{"formula": "InGaZnO4 in a low-density amorphous state at 5.53 g/cm³", "case": "O atom (bonded to 2 In, 1 Ga and 1 Zn; 3.50 Å from the defect) at interstitial H (charge +1; as a hydroxyl; nearest metals Zn at 2.5 Å, Ga at 2.7 Å, In at 2.8 Å, Zn at 2.9 Å and Zn at 3.0 Å)", "xc": "r²SCAN", "remark": "not checked against measurements; a learned potential made the glass; without the cell's charged background, about 0.2 eV higher per unit of positive charge; with the core hole its sign may differ", "ΔEB(O 1s, initial state) with respect to the pristine-film O average [eV]": 0.36, "O 1s binding energy shift in the initial-state approximation, relative to the same atom without the defect [eV]": 0.45}